Calculated properties

We ran GGA-PBE on Al3 B4 Be5 (P$\bar{4}$3m, cubic) and found that its rigidity modulus is 132 GPa and its elastic modulus (E) is 303 GPa. When Cs9 Gd1 Te6 (I$\bar{4}$, tetragonal) is calculated with GGA-PBE, the crystal density is 3.76 g/cc, the signed distance to the hull of all other phases (positive above) is 52 meV per atom and the E$_{coh}$ is 2.62 eV per atom. We ran r2SCAN0 on F6 Na1 Rb1 Zr1 (Pnma, orthorhombic) and found that its formation energy from the elements is -3.74 eV per atom. When As2 Ge5 S8 (Cm, monoclinic) (spin-restricted) is calculated with r2SCAN+rVV10, the average volume per atom is 22.0 Å3/atom. We ran vdW-DF3-opt2 on Ir1 Si1 Te3 (R$\bar{3}$, rhombohedral) and found that its formation energy from the elements is -0.15 eV per atom. When Mg3CdS4 (P63mc) is calculated with HSE06 hybrid DFT, the average volume per atom is 23.4 Å3/atom. When Cr1 F9 Ti2 (C2, monoclinic) is calculated with r2SCAN+U+rVV10, the crystal density is 3.00 g/cc and the signed distance to the hull of all other phases (positive above) is 28 meV per atom. We ran rev-vdW-DF2 on Br1 Hg1 I1 (Cmc2$_1$, orthorhombic) and found that its magnitude of the lattice energy is 79.2 kJ mol⁻¹. We ran r2SCAN meta-GGA on KTlCuFeS3 (P2/c) and found that its average volume per atom is 27.7 Å3/atom. When Cs2 Mg1 Po4 Sn1 (I$\bar{4}$2m, tetragonal) is calculated with HSE06 hybrid DFT, the calculated band gap is 1.38 eV. We ran r2SCAN meta-GGA on Ba2Be3O5 (P321) and found that its rigidity modulus is 49.5 GPa and its elastic modulus (E) is 128 GPa. When Ge2 Li1 Sc2 (P4/mbm, tetragonal) is calculated with r2SCAN meta-GGA, the compression modulus is 78 GPa.